Calculations on S at the Σ9 (221)[1-10] symmetric tilt grain boundary in fcc Cu (most stable interstitial site, one solute atom per 0.77 nm²) with r²SCAN (remark: this method missed its lab check) yield a segregation energy from substitutional solution in bulk copper (negative when the solute is bound) of -0.42 eV.